Simulation summary

With LAK on r²SCAN geometries, we obtain for a Ga atom (bonded to 4 O; 3.38 Å from the defect) at interstitial H (charge -1; as H on metal; nearest metals Zn at 1.7 Å, In at 2.0 Å, Zn at 2.1 Å, Ga at 2.7 Å and Ga at 3.4 Å) in InGaZnO₄ (amorphous, quench rate = 270 K/ps) (remark: such values missed their lab check; a learned potential made the glass; usually not the lowest form at this charge) a ⁷¹Ga quadrupolar coupling constant C_Q of 11.7 MHz.

Calculations on a Ga atom (bonded to 4 O at 1.79 to 1.93 Å) in amorphous In-Ga oxide (In:Ga = 1:1) (defect-free, quenched sample 2) with DFT-r2SCAN (remark: such values missed their lab check; a learned potential made the glass) yield a ⁷¹Ga quadrupolar coupling constant C_Q of 21.9 MHz and a quadrupole asymmetry parameter η of 0.27.

With DFT-r2SCAN, we obtain for a Ga atom (with a share of the trapped electrons; neighbours O at 1.89, 1.91 and 1.94 Å; nearest metal Zn at 2.93 Å; 2.48 Å from the defect) at interstitial H (charge -1; as a hydroxyl; nearest metals Ga at 2.5 Å, In at 2.5 Å, In at 2.6 Å, In at 2.7 Å and Zn at 2.8 Å) in amorphous In-Ga-Zn oxide (In:Ga:Zn = 1:1:4) (remark: such values missed their lab check; a learned potential made the glass; it may ionize in a larger cell; metals trap two of the electrons, and in HSE06 such forms are almost never as stable as charge +1; includes a lasting rearrangement of the glass) a ⁷¹Ga quadrupolar coupling constant C_Q of -9.7 MHz and a quadrupole asymmetry parameter η of 0.62.

With DFT-r2SCAN, we obtain for a Ga atom (bonded to 5 O; 3.65 Å from the defect) at interstitial H (charge +1; as a hydroxyl; nearest metals Ga at 2.4 Å, Zn at 2.8 Å, In at 2.8 Å, In at 3.4 Å and In at 3.5 Å) in amorphous 2:3:1 indium-gallium-zinc oxide (remark: such values missed their lab check; a learned potential made the glass) a ⁷¹Ga quadrupolar coupling constant C_Q of 18.0 MHz and a quadrupole asymmetry parameter η of 0.76.